formula	space group	theory	lowest photon energy hν with α ≥ 10 μm⁻¹ [eV]	R(589 nm) [%]	refractive index at 589 nm	optical extinction coefficient at a wavelength of 589 nm	refractive index at 193 nm	optical extinction coefficient at a wavelength of 193 nm	measured
rock-salt lead(II) selenide	-	HSE06 hybrid DFT	1.900	45.16	4.812	1.149	0.851	1.701	refractive index = 4.6 (at 3000 nm)
ordered Ga<sub>0.4</sub>Al<sub>0.6</sub>P	Cm	r2SCAN meta-GGA	3.462	26.88	3.153	0.000	1.603	3.047	-
Ag<sub>2</sub>GeS<sub>3</sub>	Cmc2<sub>1</sub>	r2SCAN meta-GGA	1.926	24.69	2.849	0.564	2.152	1.514	-
MgGa<sub>2</sub>SnN<sub>4</sub>	Pmm2	TASK	3.508	16.94	2.395	0.088	2.494	0.883	-